Calculated properties

Crystal; Space group; Case; Functional; Remark; γ_surf [J/m²]
Sc2NiIn2Sn4(100) slab; Cmmm, No. 65; 4.2 Å film; HSE06; doubtful: it includes the strain energy of another functional's geometry; 0.91
Ge2Si5C; Cm; (010) surface, 9.2 Å film; PET-OMat-S (machine-learned potential); -; 0.89
Rh2ZnGe(110) slab; P4/mmm, No. 123; 6.4 Å film; HSEsol; doubtful: it includes the strain energy of another functional's geometry; 1.53
Sc4PdNi3(10-10) slab; R-3m, No. 166; 5.2 Å film; LDA; doubtful: it includes the strain energy of another functional's geometry; 1.85
AlTiSiN(11-20) slab; P6_3mc, No. 186; 7.1 Å film; HSE06; doubtful: it includes the strain energy of another functional's geometry; 0.59
AlB2-type TiB2(10-11) slab; P6/mmm, No. 191; 10.1 Å film; SevenNet-0 (machine-learned potential); -; 2.57
Mg4Pt3(0001) slab; R-3m, No. 166; 21.2 Å film; GGA-PBEsol; -; 0.98
PtAuAg2(010) slab; C2/m, No. 12; 5.6 Å film; r²SCAN; -; 1.30
ordered In0.5Ga0.5P0.5As0.5(010) slab; Pmm2, No. 25; 10.2 Å film; PET-OMAD-S (machine-learned potential); -; 0.65
Nb4Mn5Al; P4/mmm; (110) surface, 8.6 Å film; MACE-MPA-0 (machine-learned potential); -; 1.89
NbV5W4(110) slab; P4/mmm, No. 123; 8.6 Å film; r²SCAN; -; 2.92
MgFe6Ge4; R-3m; (0001) surface, 19.5 Å film; GGA-PBEsol; -; 1.61
Sr3NiAu; C2/m; (110) surface, 12.0 Å film; HSE06; doubtful: it includes the strain energy of another functional's geometry; 0.59
RhPd4Ni4; I4/mmm; (110) surface, 11.2 Å film; WC; doubtful: it includes the strain energy of another functional's geometry; 2.00
Nb4Mo3Ru2(10-10) slab; P-3m1, No. 164; 7.7 Å film; GGA-PBEsol; -; 2.98
Ta3Nb4Co6(10-11) slab; R-3m, No. 166; 4.2 Å film; r²SCAN; doubtful: the cells may be in different spin or electronic states, so their differences needn't come from the stated change; 2.85
BaAuIn2Ge(100) slab; I4mm, No. 107; 4.7 Å film; optB88-vdW; doubtful: it includes the strain energy of another functional's geometry; 0.70
Zr4TiN5; I4/m; (110) surface, 20.1 Å film; HSE06; doubtful: it includes the strain energy of another functional's geometry; 2.29
Ti3Pd2; P4/mmm; (110) surface, 6.0 Å film; GGA-PBEsol; -; 2.04
MnPdNiGa; I-4m2; (100) surface, 3.8 Å film; HSE06; doubtful: it includes the strain energy of another functional's geometry; 1.38
CsRbTe3(110) slab; Cmc2_1, No. 36; 13.7 Å film; HSE06; -; 0.12
HfCu2(10-11) slab; P6/mmm, No. 191; 11.2 Å film; HSEsol; doubtful: it includes the strain energy of another functional's geometry; 1.89
VPd11(010) slab; Cmmm, No. 65; 17.4 Å film; GGA-PBEsol; -; 1.86
PbCd3Se2Te2(010) slab; Amm2, No. 38; 15.1 Å film; PET-OMat-S (machine-learned potential); -; 0.11
Ti2PdN(11-20) slab; R-3m, No. 166; 8.8 Å film; MACE-MPA-0 (machine-learned potential); -; 1.88
BiAlTe3(010) slab; P2_1/m, No. 11; 16.6 Å film; GGA-PBEsol; -; 0.18
half-Heusler ZrRuSb(110) slab; -; 11.1 Å film; PET-OMat-S (machine-learned potential); -; 1.22
KIrF6(11-20) slab; R-3m, No. 166; 11.4 Å film; LDA; doubtful: it includes the strain energy of another functional's geometry; 0.24
AgAuPdSn(11-20) slab; P3m1, No. 156; 9.2 Å film; r²SCAN+D3(BJ)+SOC; doubtful: it includes the strain energy of another functional's geometry; 0.95
Cs2NiH4(100) slab; I4/mmm, No. 139; 9.1 Å film; MACE-MPA-0 (machine-learned potential); -; 0.27
Pd6SnSb2; P-62m; (10-10) surface, 19.3 Å film; PET-OMat-S (machine-learned potential); -; 0.92
Zr2NiAsP; P63/mmc; (11-20) surface, 7.6 Å film; r²SCAN+rVV10; -; 2.11